First-principles data

O-site Cl dopant in amorphous InGaZnO (In/Ga/Zn = 10/1/1), site-averaged / HSE06 (remark: a learned potential made the glass; not checked against measurements; the sites that gave a value needn't be typical; some of the neutral vacancies are shallow in r2SCAN, and may ionise in a larger cell) / Fermi level, counted upwards from the conduction band minimum, at which the ion takes two electrons and parts into a neutral O vacancy and a distant ion (charge +1) 0.59 eV
O-site Cl dopant in amorphous InGaZnO (In/Ga/Zn = 3/2/1), site-averaged / r2SCAN (remark: a learned potential made the glass; not checked against measurements; some of the neutral vacancies are shallow in r2SCAN, and may ionise in a larger cell) / Fermi level, counted upwards from the conduction band minimum, at which the ion takes two electrons and parts into a neutral O vacancy and a distant ion (charge +1) 0.83 eV
O-site F dopant in amorphous InGaZnO (In/Ga/Zn = 1/3/6), O site originally coordinated by Ga (1.93 Å) and three Zn (1.96, 1.99 and 2.05 Å) / HISS (remark: a learned potential made the glass; not checked against measurements; one site in one model; includes a lasting rearrangement of the glass) / Fermi level, counted upwards from the conduction band minimum, at which the ion takes two electrons and parts into a neutral O vacancy and a distant ion (charge +1) 0.30 eV
Cl on O's site in amorphous In-Zn oxide (In:Zn = 1:5), at an O site originally bonded to Zn at 1.98 Å, Zn at 2.01 Å, In at 2.16 Å, In at 2.23 Å / HSE06 (relaxed in HSE06) (remark: a learned potential made the glass; not checked against measurements; one site in one model; may include the glass's own relaxation) / Fermi level, counted upwards from the conduction band minimum, at which the ion takes two electrons and parts into a neutral O vacancy and a distant ion (charge +1) 0.88 eV
O-site F dopant in low-density a-InGaZnO$_{4}$ (4.75 g/cc), oxygen position formerly bound to one gallium (1.82 Å) and two indium atoms (2.07, 2.17 Å) / DD-PBE0 (remark: a learned potential made the glass; not checked against measurements; one site in one model) / Fermi level, counted upwards from the conduction band minimum, at which the ion takes two electrons and parts into a neutral O vacancy and a distant ion (charge +1) -0.41 eV
O-site Cl dopant in amorphous InGaZnO (In/Ga/Zn = 3/1/1), O site originally coordinated by Zn (2.07 Å) and three In (2.12, 2.16 and 2.22 Å) / HSE06 (relaxed in HSE06) (remark: a learned potential made the glass; not checked against measurements; one site in one model) / Fermi level, counted upwards from the conduction band minimum, at which the ion takes two electrons and parts into a neutral O vacancy and a distant ion (charge +1) 0.39 eV
substitutional fluorine impurity (F_O) in an amorphous oxide of Ga and Zn in the atomic ratio 1:1, O site originally coordinated by Ga (1.91 Å) and three Zn (1.98, 2.00 and 2.02 Å) / r2SCAN (remark: a learned potential made the glass; not checked against measurements; one site in one model) / Fermi level, counted upwards from the conduction band minimum, at which the ion takes two electrons and parts into a neutral O vacancy and a distant ion (charge +1) 0.99 eV